Simulation summary

[r²SCAN+rVV10] a-SiO2 with CH3 bonded to surface Si at 4.1 groups/nm², C atom (in a molecule with no bond to the surface; bonded to 4 C) of intact adsorbed dicobalt hexacarbonyl tert-butylacetylene, coverage 0.69 per nm² (remark: one small patch, and a learned potential made the glass): shortest bond length C-C = 1.50 Å, longest bond length C-C = 1.54 Å, height above the adsorbate-free surface's top heavy atom = 2.5 Å